| Compound | Symmetry | System | Method | Result |
|---|---|---|---|---|
| monoclinic C5FeSe5 | C2/c | - | r²SCAN+rVV10 | lattice constant a 13.58 Å; lattice constant b 7.680 Å; lattice constant c 11.34 Å; density 3.135 g/cm³; mean distance to the nearest neighbour 1.692 Å; β of the conventional cell 113.8 ° |
| LaLuSc2Se6 | P3m1 | -4.5% uniaxial strain along [1-100] | GGA-PBEsol | lattice constant a 4.325 Å; lattice constant c 14.70 Å; density 5.837 g/cm³; mean distance to the nearest neighbour 2.706 Å; shortest distance from La to its first shell of neighbours 2.852 Å; longest distance from La to its first shell of neighbours 3.335 Å |
| trigonal TaSn3S2Se6 | P3m1 | - | r²SCAN+rVV10 | lattice constant a 3.712 Å; lattice constant c 24.71 Å; density 6.055 g/cm³; mean distance to the nearest neighbour 2.640 Å |
| monoclinic Pb7S5Se2 | C2/m | +1.5% (001) biaxial strain | HSE | lattice constant a 18.85 Å; lattice constant b 4.326 Å; lattice constant c 10.32 Å; density 7.536 g/cm³; mean distance to the nearest neighbour 3.014 Å; shortest distance from S to its first shell of neighbours 2.998 Å |